At the PBE level, the neutral Fᵢ defect in ZrHf₂N₄ (Pm, No. 6) (periodic cell with 28 atoms) shows a net magnetic moment of the simulation cell (spin only) of 1 Bohr magnetons and a maximum site-projected spin moment of 0.445 Bohr magnetons.
At the PBE level, the neutral Cu_Al defect in AgCuAl₂O₄ (P6̄m2, No. 187) (periodic cell with 32 atoms) (remark: doubtful: the moment doesn't fit the electron count, so bands are partly filled on this k-mesh) shows a net magnetic moment of the simulation cell (spin only) of 1.627 Bohr magnetons and a maximum site-projected spin moment of 0.771 Bohr magnetons.
At the PBEsol level, a neutral Mn-on-Ba antisite in BaMnO3 (P63mc) (30-atom cell) shows a net magnetic moment of the simulation cell (spin only) of 22.93 Bohr magnetons.
According to PBEsol, Cd substituting for In in Ga2InN3 (P-3m1) (1 in 4) (remark: doubtful) has a net magnetic moment of the simulation cell (spin only) of 0.001 Bohr magnetons and a maximum site-projected spin moment of 0.000 Bohr magnetons.
According to PBEsol, the neutral Va_Y defect in Y₃TlZnP₄ (P4̄3m, No. 215) (periodic cell with 36 atoms) (remark: doubtful: the moment doesn't fit the electron count, so bands are partly filled on this k-mesh) has a net magnetic moment of the simulation cell (spin only) of 0.789 Bohr magnetons and a maximum site-projected spin moment of 0.028 Bohr magnetons.
According to PBE+D3(BJ), the As_Se defect (site 1 of 2) in ε-indium(II) selenide (P6̄m2, No. 187) (6.25% As substitution) (remark: doubtful: the moment doesn't fit the electron count, so bands are partly filled on this k-mesh) has a net magnetic moment of the simulation cell (spin only) of 0.556 Bohr magnetons and a maximum site-projected spin moment of 0.050 Bohr magnetons.
At the PBEsol level, the Fe_Ge defect (site 1 of 2) in ordered Ge₀.₅Si₀.₅O₂ (Pmmm, No. 47) (25% Fe substitution) shows a net magnetic moment of the simulation cell (spin only) of 2 Bohr magnetons and a maximum site-projected spin moment of 1.563 Bohr magnetons.
According to revPBE, the neutral Va_Sb defect (site 2 of 4) in In₅AlSb₆ (Pmm2, No. 25) (periodic cell with 24 atoms) (remark: doubtful) has a net magnetic moment of the simulation cell (spin only) of 0.335 Bohr magnetons and a maximum site-projected spin moment of 0.023 Bohr magnetons.
According to r2SCAN, the neutral Va_Sc defect (site 2 of 2) in Y₂Sc₃AlN₆ (C2/m, No. 12) (periodic cell with 36 atoms) (remark: doubtful: the moment doesn't fit the electron count, so bands are partly filled on this k-mesh) has a net magnetic moment of the simulation cell (spin only) of 1.899 Bohr magnetons and a maximum site-projected spin moment of 0.341 Bohr magnetons.
According to PBE, the neutral Cdᵢ defect in Cd₃S₂Se (P3m1, No. 156) (periodic cell with 24 atoms) (remark: doubtful) has a net magnetic moment of the simulation cell (spin only) of 0.186 Bohr magnetons and a maximum site-projected spin moment of 0.036 Bohr magnetons.
At the LDA level, C substituting for N (site 2 of 2) in beta-Si3N4 (P63/m) (6.25% C) (remark: doubtful) shows a net magnetic moment of the simulation cell (spin only) of 0.500 Bohr magnetons and a maximum site-projected spin moment of 0.323 Bohr magnetons.
At the vdW-DF-cx level, the Cu_Zn defect (site 5 of 5) in Mg₂Zn₅O₇ (R3m, No. 160) (1 of 15 replaced) shows a net magnetic moment of the simulation cell (spin only) of 1 Bohr magnetons and a maximum site-projected spin moment of 0.539 Bohr magnetons.
According to PBEsol, the neutral Hᵢ defect in zinc monoselenide (I4̄m2, No. 119) (+1.2% biaxial strain in the (001) plane, 32-atom supercell) has a net magnetic moment of the simulation cell (spin only) of 0.926 Bohr magnetons and a maximum site-projected spin moment of 0.211 Bohr magnetons.
According to revPBE+D3(BJ), the neutral Va_N defect (site 1 of 3) in Ga₂NP (P3m1, No. 156) (periodic cell with 36 atoms) (remark: doubtful) has a net magnetic moment of the simulation cell (spin only) of 0.136 Bohr magnetons and a maximum site-projected spin moment of 0.021 Bohr magnetons.
At the r²SCAN+rVV10 level, the neutral Va_Al defect (site 3 of 7) in Al₇P₆As (Cm, No. 8) (periodic cell with 42 atoms) (remark: doubtful: the moment doesn't fit the electron count, so bands are partly filled on this k-mesh) shows a net magnetic moment of the simulation cell (spin only) of 2.504 Bohr magnetons and a maximum site-projected spin moment of 0.284 Bohr magnetons.
At the PBEsol level, the Zr_Ti defect in La₂TiBiO₆ (R3, No. 146) (1 of 4 replaced) shows a net magnetic moment of the simulation cell (spin only) of 4 Bohr magnetons and a maximum site-projected spin moment of 0.107 Bohr magnetons.